Calculated properties

Q: What does r2SCAN+rVV10 give for the reaction In(CH3)2* → InCH3* + CH3(g) (desorption of a radical) at a surface Sb atom on otherwise unpassivated GaSb(110) surface (surface cell area 1.58 nm²) (remark: not checked against measurements)?
A: The energy change on desorption is 2.00 eV.

Task: estimate the LAK on r2SCAN geometries result for an O atom (bonded to 1 In and 3 Zn; 2.91 Å from the defect) at an O vacancy with one H 2.5 Å away (charge -1; as H on metal; the missing O was bonded to 1 In and 3 Zn; the metals nearest to the vacant site are Zn at 1.5 Å, Zn at 1.7 Å, In at 2.1 Å, Zn at 2.1 Å and Zn at 3.1 Å) in amorphous In-Zn oxide (In:Zn = 1:3) (remark: such values missed their lab check; a learned potential made the glass; it may ionize in a larger cell; metals trap two of the electrons, and in HSE06 such forms are almost never as stable as charge +1).
Answer: ¹⁷O quadrupolar coupling constant C_Q 3.64 MHz

Task: estimate the GGA-PBEsol result for P at the coincidence interface of Cu(111) with C-terminated 3C-SiC(-1-1-1) (one solute atom per 0.72 nm², matched at 13:9 surface cells, rotated by 13.9°, SiC strained by -1.4% and -1.4%) (remark: the same calculation in r2SCAN missed its lab check; an idealized interface, with no sites tried inside the SiC).
Answer: Rice-Wang change in work of separation per solute atom, solute on the Cu fracture surface (negative if embrittling) -0.06 eV

Q: What does LAK on r2SCAN geometries give for a Ga atom (neighbours O at 1.83, 1.88 and 1.88 Å; H at 1.63 Å; nearest metal Ga at 3.14 Å; 1.63 Å from the defect) at an O vacancy holding two H (charge 0; as two H on metals; the missing O was bonded to 2 In and 1 Ga; nearest metals In at 1.8 Å, Ga at 2.0 Å, In at 2.9 Å, Zn at 3.1 Å and In at 3.3 Å) in amorphous In-Ga-Zn oxide (In:Ga:Zn = 3:1:1) (remark: such values missed their lab check; a learned potential made the glass; includes a lasting rearrangement of the glass)?
A: The ⁷¹Ga quadrupole coupling C_Q (eQV_zz/h) is 8.3 MHz and the quadrupole asymmetry parameter η is 0.83.

Q: What does rev-vdW-DF2 give for an ordered monolayer of the aminosilane C10H12F5NSi (O-H* + R-SiMe2(NMe2) → O-SiMe2R* + HNMe2, R = pentafluorophenyl) on β-Si3N4(0001) with 6.0 OH and 6.0 NH per nm² (2 molecules per nm², 1 per cell) (remark: this kind of calculation missed its lab check; such changes were mostly too negative)?
A: The work function change upon coating (vacuum level shift, no band bending) is -0.53 eV.

Task: estimate the rev-vdW-DF2 result for an ordered monolayer of the sulfonic acid C6H6O3S (R-SO3H → RSO3* + H*, R = phenyl, H* on a surface anion) on unfunctionalized RuO2(110) (remark: this kind of calculation missed its lab check; r2SCAN+rVV10's magnetism here may be an artefact; at one density or more, not every molecule is bonded to the surface; at one density or more, without spin, though the layer may be magnetic).
Answer: surface coverage that minimizes the energy per molecule (out of 2.55, 3.4 and 5.1) 2.55 molecules/nm²

Task: estimate the HSE06 on r2SCAN geometries result for a Ga atom (bonded to 4 O; 3.09 Å from the defect) at an O vacancy holding one H (charge +1; as H on metal; the missing O was bonded to 1 In, 1 Ga and 2 Zn; nearest metals Zn at 1.9 Å, Zn at 1.9 Å, In at 2.2 Å, Ga at 2.5 Å and Ga at 3.6 Å) in a-InGaZnO (In:Ga:Zn = 1:4:1) (remark: such values missed their lab check; a learned potential made the glass).
Answer: ⁷¹Ga quadrupole coupling C_Q (eQV_zz/h) 11.8 MHz

Task: estimate the TASK result for a Ga vacancy near the interface of amorphous Al2O3 on β-Ga2O3(-201) (2.3 Å into the β-Ga2O3 from interface 1) (remark: one site in one model; includes a wider rearrangement of the stack; the same calculation in HSE06 missed its lab check).
Answer: (+2/+1) CTL referenced to the VBM of β-Ga2O3 0.40 eV, (+2/-1) CTL referenced to the VBM of β-Ga2O3 0.33 eV and (+1/-1) CTL referenced to the VBM of β-Ga2O3 0.30 eV

Q: What does r²SCAN give for zirconium diffusion along the Σ5 (310)[001] symmetric tilt grain boundary in fcc rhodium (remark: this method missed its lab check; may depend on the cell's width)?
A: The segregation energy referenced to the solute's lowest-energy site in bulk Rh (negative values favor segregation) is -0.88 eV.

Q: What does TASK give for interstitial O near the interface of HfO2/SiO2 on Si(110) (0.4 Å into Si from interface 1, upper Si(110)/SiO2 interface, 2 Si bonds at q = 0, 2 Si bonds at q = -2) (remark: one site in one model; shallow levels aren't counted)?
A: The stable charge q for EV ≤ EF ≤ EC of Si is 0.00 e.

Task: estimate the r²SCAN result for an O atom (bonded to 4 Zn; 3.45 Å from the defect) at an O vacancy (charge +2; the missing O was bonded to 1 In and 3 Zn; nearest metals Zn at 2.0 Å, Zn at 2.2 Å, Zn at 2.5 Å, In at 2.6 Å and In at 3.3 Å) in amorphous In-Zn oxide (In:Zn = 1:5) (remark: such values missed their lab check; a learned potential made the glass).
Answer: ¹⁷O quadrupolar coupling constant C_Q -1.31 MHz and quadrupole asymmetry parameter η 0.76

Q: What does LAK on r2SCAN geometries give for an In atom (neighbours O at 2.13, 2.14, 2.19 and 2.22 Å; nearest metal Zn at 3.23 Å; 2.28 Å from the defect) with the most spin in its sphere at an O vacancy holding one H (charge 0; as H on metal; the missing O was bonded to 3 In and 1 Zn; nearest metals Zn at 2.3 Å, In at 2.3 Å, In at 2.3 Å, In at 2.6 Å and In at 3.0 Å) in amorphous In-Ga-Zn oxide (In:Ga:Zn = 1:3:6) (remark: a learned potential made the glass; it may ionize in a larger cell; this form is never the stable one in HSE06)?
A: The integrated s spin density within the atom's PAW sphere is 0.158 electrons, the p-orbital spin population in the atom's PAW sphere is 0.035 electrons and the on-site d spin population (PAW sphere) is -0.001 electrons.

Q: What does r²SCAN give for GaAlAs2 (P-4m2) with Mg on 6.25% of the Al sites (6.8×10²⁰ cm⁻³) (ordered alloy, periodic array of neutral dopants, at the undoped r2SCAN lattice, no spin-orbit coupling) (remark: not checked against measurements)?
A: The p/NA is 1.

Task: estimate the r2SCAN on r2SCAN+rVV10 geometries result for an O atom (in OH; bonded to H, and to Si of the surface) of reacted H2O2 (split into 2 × OH (on Si)) on Si0.5Ge0.5(100)-(2×1), with one Cl on each dimer atom (coverage 0.82 per nm²) (remark: one random arrangement of the alloy; other products may be lower).
Answer: atoms-in-molecules (AIM) charge on O in the ground state -1.44 e, q_Bader(O) with the core hole (hole charge included) -1.02 e and adsorbate Bader electron gain in the core-hole state (overstates charge transfer) 0.25

Q: What does HSE give for a defect pair of S substituting for N and Si substituting for Al in AlN (charge +1, spin 1/2, about Cs symmetry, nucleus: N with 1 Si at 1.78 Å and 3 Al at 1.93 Å, 1.78 Å from the atom with the most spin)?
A: The smallest-magnitude principal value of the ¹⁴N hyperfine tensor is 25.4 MHz, the ¹⁴N principal hyperfine coupling constant (middle by magnitude) is 25.6 MHz, the A(¹⁴N) principal value (largest in magnitude) is 31.3 MHz and the core polarisation term of the ¹⁴N isotropic HFCC is -1.16 MHz.

Task: estimate the ωB97X-D3(BJ) result for TiCl4 + HBr → TiBrCl3 + HCl (gas-phase protonolysis).
Answer: ΔS_rxn at 298 K and 1 bar 9.6 J/(mol K) and ZPE contribution to the enthalpy of reaction 0.8 kJ mol⁻¹

Q: What does PBEsol on r2SCAN geometries give for Re migration by the vacancy mechanism in IrAl (Pm-3m) (on Ir's site, paired with a vacancy of Ir) (remark: not checked against measurements; may not be converged with the cell's size)?
A: The binding energy of the solute–vacancy pair (positive values mean binding) is -0.18 eV.

Q: What does GGA-PBEsol give for Re on Al's site at the 1/2⟨110⟩ 60° dislocation in Al (Fm-3m) (Burgers vector 1/2⟨110⟩, line along ⟨110⟩, glide plane (111), one defect per 8.5 Å of line)?
A: The nearest-neighbor distance of Re at the dislocation core is 2.63 angstrom, the Löwdin atomic charge of Re at the dislocation core is 0.05 e, the distance from the dislocation core center to the most stable site is 2.8 angstrom and the ΔV/V (Voronoi) of its most favorable site in the clean core is -2.3 %.

Task: estimate the r2SCAN+rVV10 result for the reaction H* + H* → H2(g) (recombinative desorption) at two bonded surface atoms (In-H and Sb-H) on otherwise unpassivated InSb(110) surface (surface cell area 1.80 nm²) (remark: this method missed its lab check on barriers).
Answer: reaction barrier 1.12 eV and reverse activation barrier measured from the adsorbed final state 1.51 eV

Task: estimate the HSE06 on r2SCAN geometries result for an O atom (bonded to 4 Zn; 2.97 Å from the defect) at interstitial H (charge -1; as H on metal; nearest metals Zn at 1.7 Å, Zn at 1.8 Å, Zn at 1.9 Å, Zn at 2.6 Å and Zn at 3.3 Å) in amorphous ternary oxide containing gallium and zinc in a mole ratio of 1 to 2 (remark: such values missed their lab check; a learned potential made the glass; usually not the lowest form at this charge).
Answer: ¹⁷O quadrupolar coupling constant C_Q 3.69 MHz

Q: What does HSE give for missing oxygen atom in amorphous In-Sn oxide with an In-to-Sn atomic ratio of 9:1 (O environment 3In + 1Sn, 5-site mean) (remark: a learned potential made the glass; not checked against measurements; the RPA puts such levels lower in energy; some of its traps are shallow in r2SCAN, and may ionise in a larger cell; leaves out sites that trap nothing; at some sites another trap is over 1 eV lower)?
A: The CTL (+2/0) depth from the CBM, including any downhill hop at each charge is -0.95 eV.

Q: What does binary-encounter-Bethe (BEB) theory on Hartree-Fock orbitals with an ωB97M-V threshold give for gaseous WF5(NiPr2) (name: (diisopropylamido)pentafluorotungsten) (remark: not checked against measurements)?
A: The σ_max (total electron-impact ionization) is 23.5 Å² and the electron energy at the peak of the ionisation cross section is 95 eV.

Task: estimate the optB88-vdW//rev-vdW-DF2 result for splitting of chemisorbed CHCHNH into adsorbed CHCHN and a hydrogen adatom on Al-terminated Ni2Al3(10-11) (remark: the same calculation in rev-vdW-DF2 missed its lab check).
Answer: ETS − EIS, with the adsorbed reactant as initial state 1.72 eV

Q: What does DD-r2SCAN give for a defect pair of Li substituting for Ga and a missing O atom in monoclinic Ga2O3 (Ga site: 4-fold O coordination, mean distance 1.84 Å, O site: 3-fold Ga coordination, mean distance 1.91 Å, net moment 2 μB (q = +2) and 1 μB (q = +1)) (remark: such values missed their lab check)?
A: The structural relaxation energy of the q = +2 state from the atomic positions of the q = +1 state is 1.30 eV, the Huang–Rhys factor for lattice relaxation after the charge-state change +1 → +2, evaluated in charge state +2 is 33, the ħω_eff, charge state q = +2, along the +2/+1 configuration coordinate is 35 meV, the structural relaxation energy of the q = +1 state from the atomic positions of the q = +2 state is 1.46 eV, the Huang–Rhys factor for lattice relaxation after the charge-state change +2 → +1, evaluated in charge state +1 is 33 and the ħω_eff, charge state q = +1, along the +2/+1 configuration coordinate is 40 meV.

Q: What does r²SCAN give for Be_i migration in NbC (Fm-3m, no. 225)?
A: The net Bader charge of the Be atom in the transition state is 1.56 e, the magnetic moment of Be at the transition state is 0 μB, the transition-state relaxation volume is 10.5 Å3, the shortest Be-C interatomic distance at the saddle point is 1.62 angstrom and the shortest Be-Nb interatomic distance at the saddle point is 2.05 angstrom.

Q: What does PBE0-D3(BJ)/SMD//B3LYP-D4 give for the aqueous cleavage of the Ti-N bond of Ti(NH2)3-NHTi(NH2)3 (a cluster model of a nitrogen-rich nitride of Ti) by HF2⁻ (3 further explicit waters, etchant at 1 mol/L, a path on which the metal first binds the new group) (remark: this method missed its lab check; rough, as its top isn't a saddle; the metal has fewer neighbors than in many solids, so may react far more easily than its film; the metal may hold too few waters; ωB97M-V's barriers on metals are below measured ones; forms with a further bridge, which can be much lower, were left out)?
A: The activation free energy at 25 °C (largest rise from the reactants or any earlier minimum, on or off the pathway) is 39.1 kJ mol⁻¹ and the base-10 logarithm of the per-bond Eyring rate in s⁻¹ at 25 °C and an etchant concentration of 1 mol L⁻¹ is 5.9.

Q: What does GGA-PBEsol give for Mn replacing Al at the Σ7 (321) symmetric tilt boundary about [-111] in CsCl-type NiAl (area per solute atom of 0.92 nm²) (remark: not checked against measurements)?
A: The solute-induced change in the work of separation per solute atom in the Rice-Wang model, lowest-energy site on either fracture surface (negative = embrittling) is 0.34 eV.

Task: estimate the optB86b-vdW on r2SCAN geometries result for Bi on Cu's site in Cu (Fm-3m) (remark: not checked against measurements).
Answer: solution energy of Bi relative to bulk Bi 1.77 eV

Q: What does LAK on r2SCAN geometries give for a Zn atom (bonded to 3 O and 1 H; to 4 O without the defect; 2.06 Å from the defect) at an O vacancy holding two H (charge +2; as one H on metal and a hydroxyl; the missing O was bonded to 1 Ga and 2 Zn; nearest metals Ga at 1.7 Å, Zn at 2.1 Å, Zn at 2.1 Å, Zn at 2.9 Å and Zn at 3.8 Å) in amorphous Ga-Zn oxide (Ga:Zn = 1:1) (remark: such values missed their lab check; a learned potential made the glass)?
A: The electric quadrupole interaction constant C_Q(⁶⁷Zn) is 39.4 MHz.

Task: estimate the r²SCAN result for a Zn atom (bonded to 4 O; 2.49 Å from the defect) at an O vacancy (charge 0; the missing O was bonded to 1 In and 2 Zn; nearest metals Zn at 1.2 Å, In at 1.8 Å, Zn at 2.5 Å, Zn at 3.3 Å and Zn at 3.3 Å) in amorphous In-Ga-Zn oxide (In:Ga:Zn = 2:1:3) (remark: not checked against measurements; a learned potential made the glass; with the core hole its sign may differ).
Answer: Zn 1s XPS binding energy shift (initial-state approximation) referenced to the mean of all Zn sites in the defect-free film 0.71 eV and initial-state zinc 1s core-electron binding energy minus that of the same atom without the defect 0.60 eV

Task: estimate the PBEsol ΔSCF on r2SCAN+rVV10 geometries result for a surface Mo atom (bonded to 10 Mo, and to 2 C and Ru of the adsorbate; 0.1 Å above the adsorbate-free surface's top heavy atom) beside intact adsorbed (benzene)(1,3-cyclohexadiene)ruthenium on uncovered (110) face of molybdenum (θ = 0.89 nm⁻²) (remark: its lab check passed, but had no case like this; partly dissociated, with a bond stretched by over 18%).
Answer: molybdenum 3d5/2 core-electron binding energy shift (ΔCEBE) from the same level in the substrate -0.10 eV

Task: estimate the harmonic transition-state theory on RPBE//rev-vdW-DF2 result for *SiCl3F → *SiCl2F + *Cl on the Si/Ti-terminated Ti5Si3(0001) facet (remark: the program warned about an electronic state; the barrier may be too low, as DFT didn't follow the whole path).
Answer: lg(k_fwd/s⁻¹) at 200 °C 12.4, lg(k_fwd/s⁻¹) at 300 °C 12.4, lg(k_fwd/s⁻¹) at 400 °C 12.4, log10(k_rev/s⁻¹) at 300 °C, per site at unit coverages -3.7 and log10 of the reaction probability per incident gas molecule at 300 °C 0.0